{"compound": "Ir13AuRh2", "space_group": "Pmma, no. 51", "system": "intermediate pair", "method": "DFT (PBEsol)", "remark": "doubtful", "pair interaction energy E_int (negative values indicate attraction) [eV]": -0.032}
{"compound": "Rb3K3Pd3SiC5", "space_group": "P3, no. 143", "system": "distant pair", "method": "DFT (PBEsol)", "pair interaction energy E_int (negative values indicate attraction) [eV]": -0.600}
{"compound": "Ir8SiO15", "space_group": "R3", "system": "close pair", "method": "DFT (PBEsol)", "remark": "doubtful", "pair interaction energy E_int (negative values indicate attraction) [eV]": 1.777}
{"compound": "Hf2Sn2Ge4SO15", "space_group": "Cm, no. 8", "system": "intermediate pair", "method": "HSE06 hybrid DFT", "remark": "doubtful: it includes the strain energy of another functional's geometry", "pair interaction energy E_int (negative values indicate attraction) [eV]": -0.345}